Crystal	System	Method	Remark	Isotropic ¹¹⁹Sn hyperfine coupling constant A_iso [MHz]	Anisotropic ¹¹⁹Sn hyperfine coupling constant b (A∥ = a + 2b) [MHz]
cassiterite (SnO₂)	(Ga_{Sn} + Ga_{Sn}) complex, charge -1, spin 1/2, about Cs symmetry, nucleus: Sn with 6 O at 2.06 to 2.09 Å, 4.76 Å from the atom with the most spin, mean of 2 alike	PBEsol on HSE06 geometries	the isotropic part lacks core polarization	26.5	-0.40